According to hybrid DFT (HSE06), Mn on Al's site in wurtzite AlN (space group P63mc) (charge +1, spin 3/2, about Cs symmetry, nucleus: Al with 4 N at 1.87 to 1.95 Å, 3.08 Å from the atom with the most spin) (remark: the isotropic part lacks core polarization) has an isotropic component of the aluminum-27 hyperfine interaction of 5.24 MHz and an axial part b of the aluminum-27 hyperfine interaction (A∥ = A_iso + 2b) of 0.84 MHz.